{"formula": "an extra Mo atom in amorphous MgAl2O4", "case": "charge +2, mean over cells' lowest sites", "xc": "r2SCAN meta-GGA", "remark": "a learned potential made the glass", "Bader charge of Mo [e]": 1.37, "net spin moment [μB]": 4}
{"formula": "NaTaO3 (perovskite)", "case": "(110) film at +2% biaxial strain, space group Pna21", "xc": "r²SCAN+rVV10", "remark": "not checked against measurements", "effective coordination number of Ta": 6, "largest displacement of Ta from its ideal site [Å]": 0.05, "largest displacement of O from its ideal site [Å]": 0.42}
{"formula": "amorphous In2O3 (a-In2O3)", "case": "O atom (bonded to 4 In; 2.75 Å from the defect) at an O vacancy holding one H (charge +1; as H on metal; the missing O was bonded to 4 In; nearest metals In at 2.1 Å, In at 2.1 Å, In at 2.4 Å, In at 2.5 Å and In at 3.5 Å)", "xc": "r2SCAN meta-GGA", "remark": "not checked against measurements; a learned potential made the glass; without the cell's charged background, about 0.2 eV higher per unit of positive charge; with the core hole its sign may differ", "initial-state O 1s binding-energy shift (relative to its element's mean in the defect-free film) [eV]": 0.12, "initial-state O 1s binding-energy shift (relative to the same atom without the defect) [eV]": 0.26}
{"formula": "(-111)-oriented monoclinic HfO2 after surface hydroxylation (2.3 × 10¹⁴ terminal and 2.3 × 10¹⁴ bridging OH groups/cm²)", "case": "surface O atom (bonded to 3 Hf, and to Si of the adsorbate; 0.9 Å below the adsorbate-free surface's top heavy atom) beside intact adsorbed SiH2(NEt2)2, surface concentration Γ = 0.57 nm⁻²", "xc": "HSE06 ΔSCF on r²SCAN+rVV10 geometries", "remark": "its lab check passed, but had no case like this", "core-level O 1s binding energy (from the vacuum level of the adsorbate-free surface, calibrated to one measured line) [eV]": 536.05, "core-level O 1s binding-energy shift (relative to the substrate's own line) [eV]": 0.86}
{"formula": "elementary reaction cyclo[CH(SiH3)CHCHCHCH]_ads → cyclo[CH(SiH2)CHCHCHCH]_ads + H_ads over Mo/Si-terminated tetragonal-phase MoSi2(110)", "xc": "harmonic transition-state theory on optB88-vdW//rev-vdW-DF2", "remark": "the same calculation in rev-vdW-DF2 missed its lab check on barriers; an earlier saddle may be higher", "log10 of the forward rate constant in s⁻¹ (200 °C)": 12.2, "log10 of the forward rate constant in s⁻¹ (300 °C)": 12.5, "log10 of the forward rate constant in s⁻¹ (400 °C)": 12.8, "log10 of the backward rate constant in s⁻¹ (300 °C, per site at unit coverages)": 11.4, "log10 of the reaction probability per collision from the gas (300 °C)": 0.0}
{"formula": "CH3CH2I on F/Rh(111) at an F precoverage of 9.9 atoms/nm²", "case": "simulation cell of 1.01 nm² in the surface plane", "xc": "rev-vdW-DF2", "net Bader charge on the adsorbate [e]": 0.61, "work function change on adsorption [eV]": -1.76, "highest harmonic wavenumber of the adsorbate [cm-1]": 3077}
{"formula": "zinc blende BN", "case": "vanadium on the B site", "xc": "HSE06 hybrid DFT", "remark": "less sure for a partly filled d or f shell; a charge may not be stable; the host's gap may be too narrow; this method missed its lab check", "transition level above valence band (+2/+1) [eV]": 0.25, "transition level below conduction band (+2/+1) [eV]": 5.54}
{"formula": "wurtzite AlN", "sg": "P63mc", "case": "Sb on N's site, charge +3, spin 3/2, about C3v symmetry, nucleus: N with 4 Al at 1.83 to 1.92 Å, 3.17 Å from the atom with the most spin, mean of 6 alike", "xc": "HSE06 hybrid DFT", "remark": "the ground state is unsure", "isotropic ¹⁴N hyperfine coupling a [MHz]": 3.37, "axial ¹⁴N hyperfine coupling b (A∥ = a + 2b) [MHz]": 1.54, "net spin on the atom (in its Voronoi cell) [electrons]": 0.084, "net s spin on the atom (in its PAW sphere) [electrons]": 0.005, "net p spin on the atom (in its PAW sphere) [electrons]": 0.058}
{"formula": "CH-for-Se substitution in a free-standing octahedral (1T) HfSe2 monolayer", "xc": "HSE06 hybrid DFT", "remark": "a carrier spreads over the cell; such sites, shapes and spins missed their lab check", "net spin moment (charge 0) [μB]": 1}
{"formula": "hafnon (HfSiO4)", "case": "nearest-neighbor Si_Hf–Ti_Hf pair, -1 charge state, S = 1/2, symmetry close to Cs", "xc": "PBEsol on HSE06 geometries", "net spin on all the Hf atoms [electrons]": 0.01, "net spin on all the O atoms [electrons]": 0.09, "net spin on all the Si atoms [electrons]": 0.01, "net spin on all the Ti atoms [electrons]": 0.89}
{"formula": "(0001)-oriented α-Al2O3 with its surface hydroxylated to 15.3 bridging OH per nm²", "case": "surface O atom (bonded to H and Al, and to Ga of the adsorbate; donating 2 H bonds to O; 0.2 Å above the adsorbate-free surface's top heavy atom) beside intact adsorbed GaBr3, surface concentration Γ = 0.73 nm⁻²", "xc": "PBEsol ΔSCF on r²SCAN+rVV10 geometries", "remark": "its lab check passed, but had no case like this", "core-level O 1s binding energy (from the vacuum level of the adsorbate-free surface, calibrated to one measured line) [eV]": 536.51, "core-level O 1s binding-energy shift (relative to the substrate's own line) [eV]": 2.17}
{"formula": "acetone adsorbed on bare monoclinic ZrO2(-111)", "case": "molecularly adsorbed at 0.75 per nm²", "xc": "r²SCAN+rVV10", "remark": "a bond of the surface opens", "shortest bond from adsorbate O to surface Zr [Å]": 1.98, "shortest bond from adsorbate C to surface O [Å]": 1.46, "largest change in C-O bond length on adsorption [Å]": 0.166, "largest change in C-C bond length on adsorption [Å]": 0.015}
{"formula": "zinc blende CdTe", "sg": "#216", "case": "Ru_i center", "xc": "r²SCAN+rVV10", "remark": "this charge state isn't settled", "distance from the Ru atom to its nearest neighbour, Te (charge +2) [Å]": 2.73}
{"formula": "MFM capacitor at V = 0 (film: Pca21 HfO2 (001), both electrodes: Mo (110))", "case": "8 cation planes thick, bcc Mo strained to fit the film, abrupt single-domain model, polarization counted from cubic fluorite, with 1 O added for each outermost cation at its top interface, polarized away from the top interface", "xc": "LDA on r²SCAN+rVV10 geometries", "remark": "the same calculation in HSE06 missed its lab check", "electron barrier (interface that the polarization points away from) [eV]": 1.90, "electron barrier (interface that the polarization points toward) [eV]": 1.95, "hole barrier (interface that the polarization points away from) [eV]": 2.39, "hole barrier (interface that the polarization points toward) [eV]": 2.35}
{"formula": "SiO2 on Si(001)", "case": "Si atom (bonded to 3 Si at 2.34 to 2.39 Å and 1 P at 2.35 Å; bonded to the added P; 2.4 Å into the Si from the interface) at P on Si's site with added H (charge +2; 2.7 Å into the Si from the interface) in a stack", "xc": "PBEsol ΔSCF on HSE06 geometries", "remark": "atoms' shifts narrowly missed their lab check; one small model of the interface; the frozen core made Si's shifts 12% too large in test molecules", "core-level Si 2p binding-energy shift (relative to the mean line inside the Si without the defect) [eV]": 1.02, "initial-state part of the Si 2p shift (relative to the mean line inside the Si without the defect) [eV]": 1.08, "final-state (screening) part of the Si 2p shift (relative to the mean line inside the Si without the defect) [eV]": -0.06}
{"formula": "cobalt thermal ALD on the Co(0001) surface by alternating CoH(PF3)4 and HCHO pulses", "case": "doses: 10 Pa for 2 s then 100 Pa for 10 s, with 5 s purges", "xc": "a mean-field microkinetic model on optB88-vdW//rev-vdW-DF2 (worse than guessing on published processes)", "remark": "this model missed its lab check; saturation is unsure, as dense layers rebuild the surface; no growth of Co, with solid C favoured; that may be false, as this functional puts deposition too far uphill", "net Co growth per cycle (100 °C) [atoms/nm²]": 0.00, "net Co growth per cycle (200 °C) [atoms/nm²]": 0.00}